| Compound | Symmetry | Case | Functional | Remark | Substitution energy [eV] |
|---|---|---|---|---|---|
| Co2AgAl4 | R3m | Mn substituting for Co (3-fold site), 1 in 8 | PBEsol | - | 0.01 |
| UPS | P4/nmm | N substituting for S, 1 in 8 | PET-OMat-S (machine-learned potential) | - | 1.11 |
| rhombohedral Ga₇Te₁₀ | #155 | Sb_Te defect (site 1 of 5), 1 out of 20 | rev-vdW-DF2 | doubtful: it includes the strain energy of another functional's geometry | 0.79 |
| A15 Nb3Pt | Pm-3n | Sr substituting for Nb, 1 in 24 | PBEsol | - | 3.10 |